the Ni6CdZnB4 (001) surface in C2/m, no. 12 was studied in PET-MAD, on structures that it relaxed and DFT didn't (remark: on (001), next to Ni), where its H2 dissociation barrier starting from the gas-phase molecule, with energies and relaxed structures from a machine-learned interatomic potential equals 0.37 eV and its H2 dissociation TS energy from a machine-learning potential on structures it optimized equals 0.37 eV. Within DFT-r2SCAN, LiSr7GdMg7O16 in Pm, no. 6 is found to have a ΔH_f of -2.90 eV/atom. the Mo3Ir (110) surface in Pm-3n, no. 223 was studied in DFT-r2SCAN, where its vacuum work function equals 4.30 eV. Ca2AuSi3 in P6/mmm, no. 191 was studied in DFT-r2SCAN, where its shear modulus μ equals 54 GPa and its elastic modulus (E) equals 130 GPa. Within DFT-r2SCAN, BaZr4N6 in C2/c is found to have a magnetic moment per atom of 0.00 μB/atom. ScIn2Se4 in R-3m, no. 166 was studied in rev-vdW-DF2, where its calculated band gap equals 0.00 eV. Within DFT-r2SCAN, BaAg4PbGe2S8 in C2, no. 5 is found to have a magnetic moment per atom of 0.00 μB/atom. CrB-type TaB was studied in DFT-PBEsol, where its magnetic moment per atom equals 0.00 μB/atom. Within r2SCAN+rVV10, Bi2Ge3O9 in P63/m, no. 176 is found to have a theoretical density of 6.31 g/cm3, a decomposition energy ΔE_d (compound minus competing phases) of 36 meV/atom and an E_coh per atom of 4.76 eV/atom. the V3IrAl2 (11-20) surface in P6/mmm, no. 191 was studied in DFT-PBEsol, where its surface energy σ equals 2.47 J m⁻². the AlAsO4 (010) surface in P2/c, no. 13 was studied in r2SCAN+rVV10, where its surface energy σ equals 1.35 J m⁻². Within r2SCAN+rVV10, the Cd2Be3Se4S (001) surface in P21, no. 4 is found to have a surface energy σ of 0.54 J m⁻². Hf2Nb3Ge4 in Pnma, no. 62 was studied in DFT-r2SCAN, where its shear modulus μ equals 94 GPa and its elastic modulus (E) equals 238 GPa. Within DFT-r2SCAN, Sc3Zr3Ni2 in Cm is found to have a magnetic moment per atom of 0.00 μB/atom. Ca4Be3(SeO4)F12 in P-4, no. 81 was studied in DFT-HSE06, where its calculated band gap equals 7.23 eV. Bi3SbSe6 in P21/m, no. 11 was studied in DFT-HSE06, where its calculated band gap equals 1.15 eV. Within r2SCAN+rVV10, Y2NiSiCl2 in P3m1 is found to have a ΔH_f of -1.72 eV/atom. Within r2SCANh, LiCoMnO4 in P4122, no. 91 is found to have a V/N of 9.1 Å³ per atom. Within DFT-r2SCAN, BeSiN2 in Pmc21, no. 26 is found to have an electron DOS mass of 0.77 m0, a m*_DOS,h of 3.07 m0, a smallest vertical gap to the next band up among states near the conduction band edge of 1.99 eV, a smallest principal value of the conduction-band effective mass tensor of 0.35 m0, an electron effective mass in the heaviest direction of 0.60 m0 and a magnitude of the exchange splitting of the conduction band edge of 0.00 eV. Nb3N in Pnma, no. 62 was studied in DFT-r2SCAN, where its shear modulus μ equals 99 GPa and its elastic modulus (E) equals 256 GPa. CaMgGa4Te8 in P-4, no. 81 was studied in DFT-HSE06, where its calculated direct gap E_g^dir equals 2.31 eV and its calculated band gap with SOC equals 2.03 eV. Within DFT-r2SCAN, Sr3B2N4 in Pm-3m, no. 221 is found to have a theoretical density of 3.81 g/cm3, a decomposition energy ΔE_d (compound minus competing phases) of 6 meV/atom and an E_coh per atom of 5.38 eV/atom. As measured, Sr3B2N4 (α, cubic, Im-3m) has a density of 3.8 g/cm³ (calculated from X-ray cell). Nd5Zn4I in P4/mmm, no. 123 was studied in r2SCAN+rVV10, where its V/N equals 25.8 Å³ per atom. Within DFT-r2SCAN, Cr2Zr2SiO12 in C2/c, no. 15 is found to have a magnetic moment per atom of 0.00 μB/atom.